Calculated properties

Task: estimate the r2SCAN on HSE06 geometries result for a vacancy of O next to a vacancy of Zr in HfZrO4 (space group Pc) (polar orthorhombic phase, Hf and Zr in alternate (001) planes, charge -1, spin 1/2, on the O site with 1 Hf and 2 Zr at a mean 2.11 Å, about C1 symmetry, nucleus: Zr with 8 O at 2.04 to 2.73 Å, 2.73 Å from the atom with the most spin) (remark: this charge is never the stable one).
Answer: ⁹¹Zr quadrupole coupling constant C_Q -22.8 MHz and atomic spin population (Voronoi partitioning) -0.008 electrons

Task: estimate the DD-PBE0 on HSE06 geometries result for N at an interstitial site in monoclinic zirconium oxide (charge 0, spin 1/2, about C1 symmetry, nucleus: Zr with 7 O at 2.10 to 2.32 Å and 1 N at 2.20 Å, 2.2 Å from the atom with the most spin) (remark: this charge is never the stable one).
Answer: ⁹¹Zr quadrupole coupling constant C_Q 17.1 MHz and atomic spin population (Voronoi partitioning) -0.002 electrons